Relaxed structures from a DFT study of Y on Al's site near the interface of amorphous Al2O3 on amorphous InGaZnO4

They can include metastable forms and reference structures, such as a clean host or a free molecule. Learned potentials proposed many of the starting structures, and made any amorphous part.

A periodic cell (Al51Ga20In20O158YZn20), relaxed in r2SCAN:
270
Lattice="11 0 0 0 11 0 0 0 25.6374" pbc="T T T"
Ga 8.326 3.732 0.129
O 7.951 9.941 0.242
O 0.431 10.019 0.247
In 2.522 3.887 0.459
Zn 3.571 0.558 0.648
O 5.709 7.05 0.848
Zn 7.709 0.664 1.132
O 9.096 5.172 1.106
In 3.59 7.424 1.104
O 5.814 3.207 1.213
Ga 5.641 5.187 1.169
In 0.024 6.179 1.224
O 1.452 7.784 1.184
In 9.619 9.21 1.151
O 3.777 5.298 1.391
O 3.453 9.825 1.544
O 3.053 2.197 1.633
O 8.812 2.507 1.579
Zn 10.76 2.988 1.555
O 0.302 1.087 1.719
Zn 1.591 9.706 1.864
O 0.819 4.434 2.239
O 6 0.29 2.39
O 9.664 7.543 2.539
Ga 5.813 2.094 2.619
O 8.877 10.668 2.652
O 6.417 5.481 2.946
Zn 8.452 5.731 2.903
O 4.311 7.704 3.12
Ga 10.484 0.38 3.196
Ga 2.848 2.025 3.426
In 4.376 9.889 3.438
Zn 8.842 2.842 3.538
O 0.449 9.741 3.479
O 1.078 6.704 3.689
O 7.138 2.12 3.939
O 4.591 2.662 3.914
Zn 4.969 4.676 4.039
Ga 1.324 4.847 3.984
Ga 10.768 7.971 3.976
O 2.916 0.316 4.052
O 9.316 4.531 4.253
Zn 2.887 7.127 4.307
In 6.061 7.306 4.311
In 7.432 10.934 4.293
O 1.683 2.987 4.416
O 6.078 9.377 4.485
O 10.121 1.502 4.588
O 3.188 5.194 4.595
Zn 1.665 10.177 5.034
O 7.949 6.925 5.063
O 3.009 8.835 5.164
Ga 5.726 2.4 5.538
O 6.135 4.22 5.601
Zn 0.106 2.913 5.682
O 8.811 10.109 5.67
O 10.701 8.115 5.768
O 0.808 4.87 5.888
In 8.255 5.003 5.964
O 6.615 0.898 6.058
O 5.076 6.802 6.136
In 2.769 4.009 6.368
O 4.116 2.293 6.588
Zn 0.299 6.506 6.733
In 8.718 8.236 6.674
O 0.903 10.725 6.742
In 9.828 0.51 6.765
In 3.938 8.287 6.959
Zn 2.726 0.89 7.123
O 9.711 2.607 7.113
O 1.478 2.509 7.2
Zn 5.629 5.355 7.377
O 9.426 6.259 7.387
O 4.18 10.377 7.372
O 1.797 7.611 7.596
O 7.432 4.431 7.812
O 7.014 8.796 7.83
Ga 0.845 9.213 7.843
In 6.382 10.818 7.786
O 3.958 4.488 8.046
O 8.424 0.399 8.393
Ga 4.352 2.692 8.538
O 10.136 8.908 8.471
In 8.045 2.564 8.55
O 6.027 1.891 8.657
In 0.226 3.061 8.8
Zn 8.535 5.529 9.021
O 3.293 1.152 9.122
O 4.199 8.29 9.09
O 5.91 6.073 9.271
O 1.934 9.716 9.334
Ga 3.853 10.179 9.266
O 10.907 1.071 9.416
Zn 2.229 7.553 9.568
O 9.443 3.848 9.67
In 6.302 8.11 9.663
O 5.639 10.409 9.933
Zn 1.599 0.5 10.032
O 1.664 3.894 10.027
Ga 9.971 7.926 10.056
O 8.3 7.077 10.216
Ga 4.653 5.251 10.305
In 9.332 0.18 10.396
O 4.504 3.381 10.396
O 0.453 6.919 10.379
Zn 5.974 1.4 10.572
O 7.917 1.716 10.669
O 3.162 6.36 10.764
Ga 2.842 2.984 11.201
O 9.733 9.353 11.264
O 2.128 1.364 11.643
In 1.185 5.322 11.601
In 9.148 3.023 11.706
O 3.398 9.331 11.778
Ga 4.209 7.475 11.949
O 5.398 5.889 11.998
Zn 7.479 6.336 11.953
O 5.907 8.425 11.968
O 5.151 1.216 12.273
O 10.973 3.627 12.29
Zn 5.061 10.3 12.252
O 10.054 0.991 12.493
O 8.103 4.631 12.454
O 2.791 4.181 12.577
Ga 0.861 1.229 12.938
Ga 9.797 8.917 13.061
O 8.302 7.756 13.231
Ga 2.293 9.118 13.267
Zn 4.343 4.857 13.407
O 0.544 8.268 13.374
O 3.243 7.351 13.484
O 0.541 5.602 13.621
Ga 5.931 2.01 13.685
O 7.793 2.187 13.746
Ga 6.684 8.44 13.775
O 1.48 10.733 13.843
O 5.862 3.815 14.025
O 6.27 10.197 14.044
Al 0.044 3.979 14.084
Al 7.721 4.072 14.078
O 0.778 2.36 14.35
O 9.51 9.977 14.533
Al 0.644 6.985 14.607
In 9.32 1.1 14.75
O 9.403 3.795 14.854
O 7.442 5.585 15.054
O 3.084 9.238 15.072
O 5.726 7.608 15.222
O 4.112 5.691 15.322
Al 3.626 7.512 15.296
O 5.333 1.447 15.38
O 10.202 7.256 15.566
Al 1.897 10.433 15.584
O 1.961 6.769 15.711
Al 6.197 10.925 15.653
O 3.046 3.375 15.774
Al 5.804 5.705 15.832
O 0.661 4.246 15.994
Al 2.437 5.036 16.036
Al 8.652 6.497 16.02
Al 9.816 8.994 15.996
Al 1.374 2.492 16.063
O 7.844 0.315 16.201
O 2.212 0.97 16.286
O 8.184 8.257 16.328
Al 4.585 2.766 16.381
O 0.441 9.669 16.363
O 10.499 1.877 16.526
Al 9.784 3.581 16.68
O 5.723 4.115 16.785
O 5.532 9.752 16.781
Al 6.514 8.223 16.922
O 8.056 2.827 17.237
O 8.94 5.17 17.181
O 3.952 7.67 17.255
O 6.645 6.394 17.379
Al 7.278 4.356 17.613
O 2.716 10.148 17.706
Al 7.895 1.16 17.755
O 2.478 5.21 17.81
Al 4.186 9.313 17.829
O 4.261 1.927 17.886
O 1.527 2.581 18.026
Al 2.612 1.031 18.118
Al 0.975 9.57 18.078
Al 2.739 6.869 18.297
O 10.31 3.536 18.517
O 1.359 7.914 18.537
O 6.474 0.538 18.619
Al 10.871 1.793 18.608
O 10.204 9.093 18.602
Al 1.178 4.285 18.669
O 6.77 8.514 18.698
O 0.854 0.209 18.813
O 9.303 0.83 18.764
O 0.153 5.709 19.085
Al 7.23 6.809 19.14
O 7.493 4.735 19.333
Al 9.457 5.035 19.309
O 8.963 6.826 19.341
Al 10.707 7.441 19.32
Al 5.084 1.499 19.416
O 4.57 9.351 19.615
Al 9.492 10.319 19.657
Al 6.392 9.977 19.776
O 3.347 0.861 19.856
O 3.535 6.725 19.873
O 2.008 4.181 20.294
O 0.462 1.938 20.422
O 5.942 2.826 20.367
O 5.995 6.405 20.352
O 8.002 10.181 20.498
Al 0.968 0.213 20.705
Al 4.871 7.773 20.721
Al 6.15 4.639 20.751
O 2.04 9.746 20.817
O 5.599 0.359 20.867
Al 3.73 10.445 20.942
Al 3.02 5.464 20.99
O 0.087 7.507 21.048
O 9.691 4.74 21.085
O 10.435 10.403 21.099
O 6.227 8.783 21.441
Al 1.368 2.986 21.452
Al 6.54 1.698 21.689
O 4.439 4.626 21.664
Al 0.16 5.754 21.799
Al 1.669 8.172 21.771
O 1.919 6.31 22.038
O 3.64 8.275 21.973
Al 7.64 9.566 22.103
O 8.231 2.176 22.189
Al 8.757 3.914 22.344
O 7.147 4.718 22.27
O 2.761 2.458 22.438
O 1.027 0.485 22.512
O 0.586 4.009 22.588
O 3.846 10.983 22.7
Al 4.175 3.374 22.9
Al 10.653 10.252 22.878
O 9.09 9.043 22.994
O 7.088 0.057 23.072
O 5.589 2.303 23.064
Al 2.482 0.91 23.289
O 10.409 6.037 23.349
O 0.797 8.87 23.298
Al 4.18 8.024 23.622
Al 5.318 0.022 23.735
Al 8.404 1.227 23.747
Al 6.683 5.697 23.69
O 5.29 6.699 23.683
Al 9.542 7.453 23.766
O 9.976 0.486 24.137
O 9.258 3.814 24.076
O 7.914 6.887 24.068
Al 0.02 4.3 24.223
O 5.222 9.342 24.209
O 4.093 3.567 24.644
O 2.862 7.996 24.766
O 2.128 0.761 24.958
O 7.512 1.99 25.077
Al 5.701 2.672 25.056
O 6.652 4.55 25.088
Al 1.116 8.436 25.053
O 5.098 0.96 25.194
Y 6.751 8.307 25.219
O 0.386 2.752 25.298
O 1.105 5.233 25.283
O 10.335 7.765 25.335
Al 0.417 0.894 25.475

A periodic cell (Al51Ga20In20O158YZn20), relaxed in r2SCAN:
270
Lattice="11 0 0 0 11 0 0 0 25.6374" pbc="T T T"
O 7.799 9.766 0.225
O 0.403 10.016 0.237
Ga 8.252 3.835 0.252
In 2.49 3.883 0.413
Zn 6.978 0.397 0.683
Zn 3.593 0.572 0.677
O 5.613 6.982 0.885
O 8.884 5.431 1.051
In 3.506 7.413 1.134
In 9.545 9.257 1.117
O 5.86 3.274 1.194
In 10.918 6.214 1.213
O 1.387 7.788 1.194
Ga 5.532 5.178 1.291
O 3.674 5.276 1.437
O 3.083 2.227 1.633
O 8.976 2.762 1.593
Zn 10.878 2.998 1.568
O 3.403 9.831 1.552
O 0.364 1.092 1.715
Zn 1.539 9.71 1.867
O 5.848 0.351 2.339
O 0.758 4.534 2.267
Ga 5.817 2.166 2.62
O 9.644 7.61 2.559
O 8.874 10.666 2.59
O 6.352 5.486 3.02
Zn 8.424 5.828 2.962
Ga 10.447 0.399 3.14
O 4.241 7.706 3.133
Ga 2.837 2.067 3.426
Zn 8.839 2.916 3.514
O 0.445 9.789 3.508
In 4.297 9.896 3.458
O 1.04 6.767 3.772
O 7.163 2.119 3.882
O 4.587 2.703 3.919
Ga 1.293 4.907 4.006
Ga 10.733 8.047 4.001
O 2.902 0.371 4.081
Zn 4.931 4.71 4.152
In 7.404 10.943 4.156
O 9.302 4.591 4.276
In 6.009 7.324 4.309
O 1.657 3.039 4.396
Zn 2.842 7.167 4.352
O 6.065 9.385 4.375
O 10.124 1.537 4.539
O 3.153 5.236 4.655
O 7.908 6.925 5.044
Zn 1.647 10.242 5.059
O 2.992 8.889 5.179
O 8.758 10.098 5.549
Ga 5.672 2.397 5.551
O 6.131 4.199 5.645
Zn 0.096 2.971 5.677
O 10.65 8.172 5.808
O 6.507 0.843 5.942
O 0.785 4.905 5.921
In 8.245 5.016 5.994
O 5.055 6.832 6.154
In 2.737 4.045 6.419
In 9.775 0.566 6.547
O 4.086 2.318 6.616
In 8.652 8.263 6.631
Zn 0.26 6.549 6.74
O 0.837 10.765 6.748
In 3.88 8.298 6.981
O 9.689 2.641 7.067
Zn 2.693 0.924 7.159
O 1.448 2.525 7.202
Zn 5.623 5.383 7.405
O 9.39 6.323 7.412
O 4.123 10.4 7.368
O 1.735 7.67 7.616
In 6.321 10.827 7.707
O 7.426 4.455 7.84
O 7.001 8.817 7.826
Ga 0.79 9.277 7.878
O 3.958 4.51 8.064
O 8.395 0.422 8.178
In 8.055 2.569 8.539
O 6.041 1.888 8.643
Ga 4.368 2.71 8.568
O 10.09 9.041 8.607
In 0.214 3.051 8.823
Zn 8.544 5.523 9.052
O 4.169 8.319 9.094
O 3.287 1.172 9.155
O 5.892 6.11 9.28
Ga 3.839 10.212 9.272
O 1.913 9.75 9.351
O 10.902 1.107 9.532
Zn 2.219 7.591 9.588
O 9.423 3.816 9.677
In 6.285 8.138 9.677
O 5.659 10.402 9.863
O 1.687 3.874 10.016
In 9.306 10.94 10.028
Zn 1.591 0.5 10.119
Ga 9.968 7.899 10.117
O 8.295 7.073 10.236
Ga 4.654 5.267 10.327
O 4.528 3.398 10.397
O 0.457 6.903 10.372
Zn 6.062 1.304 10.563
O 8.018 1.529 10.603
O 3.166 6.387 10.768
Ga 2.868 2.969 11.199
O 9.743 9.362 11.291
In 1.204 5.308 11.592
O 2.156 1.365 11.703
In 9.177 2.849 11.729
O 3.384 9.353 11.803
O 5.414 5.91 12.008
Zn 7.506 6.265 11.963
Ga 4.211 7.492 11.959
O 5.891 8.461 11.956
O 5.183 1.22 12.248
O 10.952 3.662 12.253
Zn 5.02 10.315 12.346
O 8.108 4.53 12.399
O 2.831 4.201 12.538
O 10.1 1.05 12.742
Ga 0.92 1.242 13.039
Ga 9.795 8.919 13.084
O 8.302 7.73 13.211
Ga 2.291 9.117 13.303
Zn 4.349 4.873 13.416
O 0.548 8.261 13.387
O 3.252 7.351 13.496
O 0.614 5.588 13.642
Ga 5.92 2.026 13.685
O 7.775 2.171 13.756
Ga 6.692 8.425 13.755
O 1.509 10.728 13.91
O 5.867 3.83 14.027
Al 0.061 3.976 14.036
O 6.258 10.18 14.047
Al 7.748 4.044 14.054
O 0.979 2.494 14.337
Al 0.666 6.975 14.623
O 9.491 9.925 14.571
In 9.307 1.06 14.77
O 9.444 3.786 14.831
O 7.474 5.559 15.038
O 3.123 9.229 15.09
O 5.75 7.591 15.21
O 4.129 5.688 15.327
Al 3.653 7.503 15.308
O 5.323 1.435 15.373
O 10.217 7.223 15.577
Al 1.944 10.417 15.647
O 1.981 6.775 15.735
Al 6.192 10.915 15.653
O 3.075 3.39 15.82
Al 5.83 5.672 15.813
Al 8.663 6.474 16.029
Al 9.835 8.959 16.022
Al 1.414 2.506 16.077
O 0.67 4.253 16.105
Al 2.457 5.042 16.062
O 7.837 0.292 16.205
O 2.245 0.978 16.301
Al 4.6 2.749 16.401
O 8.203 8.227 16.351
O 0.461 9.643 16.378
O 10.54 1.859 16.476
Al 9.837 3.567 16.657
O 5.748 4.089 16.776
O 5.542 9.736 16.78
Al 6.524 8.202 16.915
O 8.088 2.794 17.21
O 8.954 5.139 17.183
O 3.976 7.656 17.265
O 6.662 6.372 17.362
Al 7.303 4.313 17.593
O 2.725 10.134 17.688
Al 7.907 1.138 17.756
O 2.53 5.208 17.833
Al 4.199 9.299 17.831
O 4.288 1.911 17.908
Al 2.63 1.028 18.132
O 1.544 2.563 18.05
Al 0.982 9.555 18.091
Al 2.755 6.869 18.309
O 10.318 3.502 18.511
O 6.492 0.514 18.622
Al 10.89 1.775 18.623
Al 1.174 4.291 18.614
O 1.381 7.916 18.57
O 10.207 9.075 18.608
O 6.77 8.49 18.696
O 0.87 0.189 18.824
O 9.326 0.805 18.75
O 0.14 5.717 18.968
Al 7.225 6.784 19.13
Al 9.47 5.025 19.242
O 7.498 4.692 19.312
O 8.957 6.806 19.342
Al 10.707 7.421 19.312
Al 5.11 1.476 19.438
O 4.567 9.322 19.615
Al 9.492 10.303 19.665
Al 6.395 9.949 19.773
O 3.332 0.854 19.867
O 3.525 6.727 19.897
O 1.96 4.211 20.288
O 5.984 6.362 20.33
O 0.46 1.909 20.436
O 5.97 2.761 20.414
O 7.998 10.183 20.505
Al 0.984 0.187 20.713
Al 6.157 4.578 20.703
Al 4.879 7.75 20.728
O 5.561 0.312 20.845
O 2.062 9.728 20.84
Al 3.757 10.443 20.941
O 9.758 4.722 21.019
Al 3.013 5.458 20.994
O 0.099 7.451 21.046
O 10.446 10.379 21.101
Al 1.378 2.976 21.427
O 6.239 8.747 21.441
O 4.436 4.607 21.647
Al 6.576 1.58 21.781
Al 0.18 5.718 21.805
Al 1.677 8.155 21.776
O 3.647 8.242 21.995
O 1.926 6.288 22.081
Al 7.615 9.602 22.126
O 8.278 2.182 22.173
Al 8.789 3.928 22.246
O 7.187 4.703 22.187
O 2.767 2.431 22.414
O 1.029 0.457 22.527
O 0.605 3.978 22.591
O 3.86 10.961 22.725
Al 4.172 3.358 22.88
Al 10.629 10.258 22.889
O 6.964 0.067 22.992
O 9.082 9.07 23.008
O 5.615 2.354 23.086
Al 2.489 0.891 23.283
O 10.329 5.94 23.336
O 0.764 8.841 23.294
Al 6.671 5.643 23.589
Al 4.149 7.977 23.646
O 5.281 6.657 23.697
Al 9.537 7.441 23.712
Al 5.323 10.926 23.75
Al 8.737 1.719 23.868
O 7.91 6.832 23.924
O 9.29 3.574 24.037
O 10.043 0.562 24.184
Al 0.032 4.265 24.215
O 5.194 9.273 24.288
O 4.071 3.54 24.635
O 2.818 7.953 24.777
O 2.181 0.727 24.963
Al 5.747 2.732 24.982
O 6.671 4.487 24.958
O 7.531 1.992 25.141
Al 1.075 8.425 25.055
O 5.208 0.921 25.233
Y 6.717 8.088 25.184
O 0.506 2.754 25.289
O 1.032 5.253 25.295
O 10.284 7.773 25.304
Al 0.469 0.88 25.484

A periodic cell (Al51Ga20In20O158YZn20, charge -1, net moment 1 μB), relaxed in r2SCAN:
270
Lattice="11 0 0 0 11 0 0 0 25.6374" pbc="T T T"
Ga 8.315 3.912 0.113
O 0.402 10.056 0.244
O 7.918 10.214 0.216
In 2.627 3.982 0.386
Y 5.866 9.657 0.571
Zn 3.456 0.651 0.657
O 5.672 7.518 0.716
Zn 8.231 0.93 1.045
Ga 5.821 5.658 1
In 9.516 9.192 1.011
O 5.984 3.107 1.104
In 3.529 7.442 1.076
O 1.443 7.841 1.142
O 9.205 5.233 1.161
O 3.977 5.381 1.248
In 0.06 6.234 1.165
O 8.941 2.655 1.489
Zn 10.882 3.101 1.495
O 3.512 9.867 1.516
O 3.096 2.287 1.607
O 0.308 1.161 1.679
Zn 1.599 9.745 1.813
O 0.987 4.518 2.152
O 5.785 0.141 2.391
Ga 5.851 1.99 2.493
O 9.679 7.623 2.511
O 8.934 10.686 2.603
O 6.478 5.649 2.802
Zn 8.531 5.853 2.932
O 4.307 7.748 3.105
Ga 10.542 0.398 3.167
Ga 2.886 2.073 3.406
Zn 8.879 2.877 3.506
O 0.508 9.778 3.46
In 4.292 9.901 3.588
O 7.247 1.965 3.709
O 1.119 6.761 3.65
O 4.674 2.636 3.82
Zn 5.053 4.664 3.83
Ga 1.388 4.899 3.929
Ga 10.797 8.021 3.939
O 2.851 0.365 4.041
O 9.375 4.545 4.221
Zn 2.925 7.135 4.324
In 6.065 7.311 4.329
In 7.468 10.899 4.262
O 1.704 3.037 4.368
O 3.275 5.194 4.491
O 6.087 9.377 4.515
O 10.168 1.528 4.554
O 7.975 6.918 5.027
Zn 1.625 10.201 5.065
O 3.004 8.87 5.169
O 6.213 4.212 5.429
Ga 5.704 2.426 5.495
Zn 0.123 2.987 5.645
O 8.836 10.115 5.642
O 10.72 8.142 5.738
O 0.876 4.939 5.831
In 8.294 4.991 5.94
O 6.635 0.948 5.986
O 5.057 6.81 6.136
In 2.808 4.055 6.315
O 4.117 2.317 6.538
In 9.832 0.572 6.701
Zn 0.322 6.543 6.718
In 8.735 8.247 6.661
O 0.902 10.765 6.767
In 3.931 8.302 6.98
Zn 2.703 0.939 7.109
O 9.7 2.68 7.064
O 1.48 2.573 7.164
O 4.19 10.407 7.346
Zn 5.645 5.402 7.385
O 9.447 6.264 7.369
O 1.802 7.652 7.604
In 6.386 10.847 7.729
O 7.399 4.462 7.771
O 7.019 8.817 7.815
Ga 0.844 9.253 7.875
O 3.984 4.503 8.001
O 8.427 0.435 8.329
In 8.038 2.59 8.525
Ga 4.353 2.721 8.528
O 10.134 8.921 8.487
O 6.02 1.904 8.633
In 0.224 3.1 8.776
Zn 8.524 5.547 8.997
O 3.276 1.191 9.095
O 4.196 8.324 9.098
Ga 3.857 10.224 9.241
O 5.91 6.099 9.29
O 1.944 9.755 9.35
O 10.897 1.119 9.425
Zn 2.242 7.575 9.587
O 9.425 3.867 9.653
In 6.309 8.146 9.67
O 5.63 10.438 9.921
Zn 1.587 0.536 10.039
O 1.669 3.893 10.029
Ga 9.979 7.918 10.065
O 8.307 7.075 10.222
In 9.319 0.153 10.333
Ga 4.679 5.263 10.344
O 4.497 3.396 10.389
O 0.47 6.922 10.384
Zn 5.982 1.391 10.568
O 7.922 1.703 10.64
O 3.175 6.365 10.773
Ga 2.838 2.98 11.211
O 9.744 9.355 11.264
In 1.176 5.311 11.603
O 2.131 1.354 11.668
In 9.161 2.994 11.686
O 3.371 9.312 11.825
O 5.409 5.892 12.03
Zn 7.496 6.315 11.962
Ga 4.202 7.48 11.969
O 5.887 8.44 11.976
O 5.123 1.215 12.265
O 10.988 3.582 12.283
Zn 5.027 10.302 12.269
O 8.1 4.592 12.444
O 10.041 0.98 12.53
O 2.782 4.18 12.587
Ga 0.856 1.19 12.964
Ga 9.78 8.916 13.06
O 8.28 7.754 13.231
Ga 2.271 9.089 13.308
Zn 4.318 4.873 13.432
O 0.523 8.244 13.387
O 3.242 7.304 13.506
O 0.472 5.575 13.605
Ga 5.875 1.993 13.705
O 7.732 2.148 13.743
Ga 6.654 8.421 13.786
O 1.463 10.701 13.893
O 5.83 3.804 14.031
Al 0.039 3.932 14.08
Al 7.697 4.028 14.062
O 6.234 10.178 14.066
O 0.795 2.329 14.371
O 9.491 9.966 14.538
Al 0.606 6.945 14.603
In 9.278 1.097 14.749
O 9.385 3.692 14.835
O 7.427 5.555 15.026
O 3.052 9.187 15.105
O 5.709 7.572 15.238
Al 3.6 7.464 15.324
O 5.298 1.418 15.405
O 4.09 5.652 15.372
O 10.166 7.227 15.559
Al 1.874 10.383 15.648
O 1.926 6.722 15.7
Al 6.171 10.896 15.677
O 3.032 3.35 15.84
Al 5.797 5.652 15.834
O 0.628 4.215 15.966
Al 8.613 6.473 16.018
Al 9.79 8.967 15.981
Al 1.369 2.458 16.093
Al 2.387 5.002 16.075
O 7.819 0.29 16.221
O 2.212 0.933 16.316
O 8.164 8.239 16.34
Al 4.566 2.72 16.44
O 0.398 9.626 16.413
O 10.497 1.853 16.574
Al 9.79 3.564 16.674
O 5.728 4.062 16.799
O 5.509 9.713 16.8
Al 6.5 8.19 16.947
O 8.922 5.122 17.127
O 8.067 2.77 17.278
O 3.909 7.619 17.282
O 6.651 6.348 17.369
Al 7.291 4.301 17.62
O 2.675 10.072 17.717
Al 7.876 1.101 17.799
O 2.346 5.201 17.849
O 4.263 1.858 17.941
Al 4.167 9.266 17.853
O 1.521 2.562 18.036
Al 0.928 9.522 18.142
Al 2.588 0.983 18.152
Al 2.71 6.831 18.349
O 10.324 3.571 18.526
Al 10.839 1.768 18.59
O 1.281 7.819 18.555
O 6.491 0.451 18.693
O 6.751 8.442 18.724
O 10.194 9.08 18.714
O 0.854 0.215 18.785
O 9.272 0.784 18.827
Al 1.184 4.21 18.81
Al 7.222 6.742 19.142
O 7.49 4.679 19.343
O 8.98 6.737 19.279
Al 9.429 4.955 19.433
Al 10.669 7.424 19.414
Al 5.08 1.395 19.479
O 0.201 5.615 19.553
O 4.535 9.273 19.621
Al 9.415 10.272 19.764
O 3.324 0.761 19.898
O 3.543 6.649 19.898
Al 6.395 9.845 19.92
O 2.144 4.05 20.324
O 0.466 1.98 20.383
O 5.975 2.739 20.417
O 6.004 6.337 20.369
Al 0.964 0.248 20.658
O 1.927 9.7 20.749
O 8.006 9.9 20.657
Al 6.147 4.575 20.802
Al 4.837 7.684 20.759
O 5.606 0.269 20.918
Al 3.021 5.402 21.038
Al 3.641 10.267 20.96
O 10.962 7.601 21.142
O 10.424 10.536 21.113
O 9.525 4.718 21.188
Al 1.388 2.939 21.497
O 6.118 8.716 21.471
Al 6.615 1.568 21.679
O 4.452 4.531 21.651
Al 0.093 5.759 21.702
Al 1.613 8.179 21.785
O 1.868 6.33 21.96
O 3.583 8.357 21.952
O 8.239 2.164 22.22
O 7.044 4.684 22.397
Al 7.606 9.172 22.359
O 1.042 0.583 22.462
O 2.78 2.477 22.521
Al 8.655 3.908 22.458
O 0.583 4.051 22.529
O 3.775 10.913 22.678
Al 4.268 3.3 22.897
Al 10.686 10.339 22.865
O 7.136 10.991 23.036
O 5.548 2.037 23.065
O 9.269 9.236 23.079
Al 2.49 0.903 23.276
O 10.401 6.093 23.324
O 7.776 7.367 23.343
O 0.878 8.979 23.29
Al 5.341 0.022 23.527
O 5.044 6.56 23.477
Al 6.657 6.018 23.599
Al 4.241 8.073 23.609
Al 8.397 1.141 23.72
Al 9.525 7.555 23.656
O 9.294 3.909 24.127
O 5.349 9.352 24.125
O 10.032 0.606 24.172
Al 0.063 4.404 24.169
O 4.245 3.459 24.65
O 2.9 8.121 24.761
O 2.117 0.746 24.937
O 7.531 2.083 24.967
Al 1.126 8.512 25.01
Al 5.712 2.437 25.092
O 5.137 0.718 25.219
O 6.871 5.087 25.186
O 1.198 5.327 25.212
O 0.508 2.841 25.253
O 10.307 7.78 25.275
Al 0.415 0.969 25.442
